With ωB97M-V/C-PCM//B3LYP-D4, we obtain for the aqueous cleavage of the Ga-Sb bond of Ga(OH)2(H2O)-SbH2 (a cluster model of GaSb) by HF (3 further explicit waters, etchant at 1 mol/L, a path on which the metal first binds the new group) (remark: this method missed its lab check; includes the metal's uptake of water; the metal may hold too few waters) a Gibbs energy of the product complex relative to the separated reactants (25 °C) of 6.5 kJ/mol.
With r2SCAN, we obtain for scandium trialuminide (No. 221) (L12 structure, in tension along [100], other stresses relaxed) (remark: not checked against measurements; in r2SCAN an instability sets in before the peak) an engineering tensile strain at the peak stress of 30 %.